{"formula": "Cs3RbK4Br8 (cesium rubidium potassium bromide)", "sg": "No. 166", "xc": "r2SCAN+rVV10 shifted to the HSE06 gap", "RI (long-wavelength limit)": 1.62, "high-frequency dielectric constant": 2.62, "refractive index at a wavelength of 589 nm": 1.64, "long-wavelength birefringence": 0.004, "double refraction for 589 nm light": 0.004, "Abbe number (νd)": 38}
{"formula": "KNa4F5", "sg": "C2/m", "xc": "r2SCAN shifted to the HSE06 gap", "RI (long-wavelength limit)": 1.35, "high-frequency dielectric constant": 1.82, "refractive index at a wavelength of 589 nm": 1.36, "long-wavelength birefringence": 0.002, "double refraction for 589 nm light": 0.002, "Abbe number (νd)": 100}
{"formula": "CeBi2MnO6", "sg": "R3", "xc": "r2SCAN+U shifted to the HSE06 gap", "RI (long-wavelength limit)": 2.32, "high-frequency dielectric constant": 5.38, "refractive index at a wavelength of 589 nm": 2.45, "long-wavelength birefringence": 0.024, "double refraction for 589 nm light": 0.023, "threshold energy for direct absorption of 1 per micrometer [eV]": 2.73}
{"formula": "Na2MgSn2S6 (sodium magnesium tin sulfide)", "sg": "No. 12", "xc": "r2SCAN shifted to the HSE06 gap", "RI (long-wavelength limit)": 2.32, "high-frequency dielectric constant": 5.37, "refractive index at a wavelength of 589 nm": 2.45, "long-wavelength birefringence": 0.148, "double refraction for 589 nm light": 0.193, "Abbe number (νd)": 13}
{"formula": "RbNaPbCl6 (rubidium sodium lead chloride)", "sg": "No. 149", "xc": "r2SCAN+rVV10 shifted to the HSE06 gap", "RI (long-wavelength limit)": 1.73, "high-frequency dielectric constant": 2.98, "refractive index at a wavelength of 589 nm": 1.79, "long-wavelength birefringence": 0.009, "double refraction for 589 nm light": 0.016, "Abbe number (νd)": 13}
{"formula": "SiTe2", "sg": "P21/c", "xc": "r2SCAN+rVV10 shifted to the HSE06 gap", "RI (long-wavelength limit)": 2.96, "high-frequency dielectric constant": 8.77, "refractive index at a wavelength of 589 nm": 3.58, "long-wavelength birefringence": 0.120, "double refraction for 589 nm light": 0.123, "threshold energy for direct absorption of 1 per micrometer [eV]": 1.85}
{"formula": "C14H10AgN5O3S2", "sg": "No. 13", "xc": "r2SCAN+rVV10 shifted to the HSE06 gap", "RI (long-wavelength limit)": 1.96, "high-frequency dielectric constant": 3.82, "refractive index at a wavelength of 589 nm": 2.08, "long-wavelength birefringence": 0.496, "double refraction for 589 nm light": 0.650, "Abbe number (νd)": 7.7}
{"formula": "K2PdPo2", "sg": "No. 71", "xc": "r2SCAN+rVV10 shifted to the HSE06 gap", "RI (long-wavelength limit)": 2.97, "high-frequency dielectric constant": 8.83, "refractive index at a wavelength of 589 nm": 2.72, "long-wavelength birefringence": 1.299, "double refraction for 589 nm light": 1.030, "threshold energy for direct absorption of 1 per micrometer [eV]": 1.66}
{"formula": "Ag2Ti2P2S11", "sg": "No. 62", "xc": "r2SCAN+rVV10 shifted to the HSE06 gap", "RI (long-wavelength limit)": 2.69, "high-frequency dielectric constant": 7.22, "refractive index at a wavelength of 589 nm": 3.01, "long-wavelength birefringence": 0.120, "double refraction for 589 nm light": 0.274, "threshold energy for direct absorption of 1 per micrometer [eV]": 2.21}
{"formula": "Sr2YMnO5", "sg": "Cmc21", "xc": "r2SCAN+U shifted to the HSE06 gap", "RI (long-wavelength limit)": 1.95, "high-frequency dielectric constant": 3.79, "refractive index at a wavelength of 589 nm": 2.00, "long-wavelength birefringence": 0.097, "double refraction for 589 nm light": 0.100, "Abbe number (νd)": 21}
{"formula": "MgInBr3 (magnesium indium bromide)", "sg": "No. 62", "xc": "r2SCAN+rVV10 shifted to the HSE06 gap", "RI (long-wavelength limit)": 2.14, "high-frequency dielectric constant": 4.59, "refractive index at a wavelength of 589 nm": 2.26, "long-wavelength birefringence": 0.052, "double refraction for 589 nm light": 0.098, "threshold energy for direct absorption of 1 per micrometer [eV]": 2.88}
{"formula": "V3BO6", "sg": "No. 62", "xc": "r2SCAN+U shifted to the HSE06 gap", "RI (long-wavelength limit)": 2.19, "high-frequency dielectric constant": 4.82, "refractive index at a wavelength of 589 nm": 2.41, "long-wavelength birefringence": 0.113, "double refraction for 589 nm light": 0.315, "threshold energy for direct absorption of 1 per micrometer [eV]": 2.28}
{"formula": "Fr2NaGaF6", "sg": "R-3m", "xc": "r2SCAN shifted to the HSE06 gap + spin-orbit coupling", "RI (long-wavelength limit)": 1.54, "high-frequency dielectric constant": 2.36, "refractive index at a wavelength of 589 nm": 1.55, "long-wavelength birefringence": 0.000, "double refraction for 589 nm light": 0.000, "Abbe number (νd)": 82}
{"formula": "AcMgON", "sg": "No. 29", "xc": "r2SCAN shifted to the HSE06 gap", "RI (long-wavelength limit)": 2.25, "high-frequency dielectric constant": 5.05, "refractive index at a wavelength of 589 nm": 2.40, "long-wavelength birefringence": 0.059, "double refraction for 589 nm light": 0.129, "threshold energy for direct absorption of 1 per micrometer [eV]": 2.40}
{"formula": "Ba3TiTa4O15 (barium titanium tantalum oxide)", "sg": "No. 127", "xc": "r2SCAN shifted to the HSE06 gap", "RI (long-wavelength limit)": 2.15, "high-frequency dielectric constant": 4.62, "refractive index at a wavelength of 589 nm": 2.22, "long-wavelength birefringence": 0.066, "double refraction for 589 nm light": 0.088, "Abbe number (νd)": 23}
{"formula": "BaCr2O4 (barium chromium oxide)", "sg": "No. 59", "xc": "r2SCAN+U shifted to the HSE06 gap", "RI (long-wavelength limit)": 2.02, "high-frequency dielectric constant": 4.10, "refractive index at a wavelength of 589 nm": 2.07, "long-wavelength birefringence": 0.039, "double refraction for 589 nm light": 0.046, "Abbe number (νd)": 30}
{"formula": "C15H12N4OS", "sg": "No. 2", "xc": "r2SCAN+rVV10 shifted to the HSE06 gap", "RI (long-wavelength limit)": 1.92, "high-frequency dielectric constant": 3.69, "refractive index at a wavelength of 589 nm": 2.00, "long-wavelength birefringence": 0.580, "double refraction for 589 nm light": 0.679, "Abbe number (νd)": 15}
{"formula": "PmAgCr2O8", "sg": "I-4m2", "xc": "r2SCAN shifted to the HSE06 gap", "RI (long-wavelength limit)": 2.23, "high-frequency dielectric constant": 4.96, "refractive index at a wavelength of 589 nm": 2.37, "long-wavelength birefringence": 0.110, "double refraction for 589 nm light": 0.127, "threshold energy for direct absorption of 1 per micrometer [eV]": 3.06}
{"formula": "LiSrSbS3", "sg": "P21/c", "xc": "r2SCAN shifted to the HSE06 gap", "RI (long-wavelength limit)": 2.42, "high-frequency dielectric constant": 5.87, "refractive index at a wavelength of 589 nm": 2.63, "long-wavelength birefringence": 0.169, "double refraction for 589 nm light": 0.213, "threshold energy for direct absorption of 1 per micrometer [eV]": 2.69}
{"formula": "RbF4 (rubidium fluoride)", "sg": "No. 1", "xc": "r2SCAN shifted to the HSE06 gap", "RI (long-wavelength limit)": 1.74, "high-frequency dielectric constant": 3.02, "refractive index at a wavelength of 589 nm": 1.85, "long-wavelength birefringence": 0.846, "double refraction for 589 nm light": 1.053, "threshold energy for direct absorption of 1 per micrometer [eV]": 3.83}
{"formula": "ZrTiO4 (zirconium titanate)", "sg": "No. 65", "experiment": "ZrTiO4 (Pbcn): refractive index 2.2 (film, at 500 nm)", "xc": "r2SCAN shifted to the HSE06 gap", "RI (long-wavelength limit)": 2.25, "high-frequency dielectric constant": 5.05, "refractive index at a wavelength of 589 nm": 2.33, "long-wavelength birefringence": 0.174, "double refraction for 589 nm light": 0.189, "Abbe number (νd)": 22}
{"formula": "C19H16N2O", "sg": "No. 2", "xc": "r2SCAN+rVV10 shifted to the HSE06 gap", "RI (long-wavelength limit)": 1.82, "high-frequency dielectric constant": 3.30, "refractive index at a wavelength of 589 nm": 1.88, "long-wavelength birefringence": 0.327, "double refraction for 589 nm light": 0.410, "Abbe number (νd)": 15}
{"formula": "Rb3TlW2S8 (rubidium thallium tungsten sulfide)", "sg": "No. 164", "xc": "r2SCAN+rVV10 shifted to the HSE06 gap", "RI (long-wavelength limit)": 2.34, "high-frequency dielectric constant": 5.46, "refractive index at a wavelength of 589 nm": 2.66, "long-wavelength birefringence": 0.001, "double refraction for 589 nm light": 0.095, "threshold energy for direct absorption of 1 per micrometer [eV]": 2.60}
{"formula": "Na2UO2Se2", "sg": "No. 12", "xc": "r2SCAN shifted to the HSE06 gap + spin-orbit coupling", "RI (long-wavelength limit)": 2.37, "high-frequency dielectric constant": 5.59, "refractive index at a wavelength of 589 nm": 2.83, "long-wavelength birefringence": 0.577, "double refraction for 589 nm light": 0.960, "threshold energy for direct absorption of 1 per micrometer [eV]": 1.77}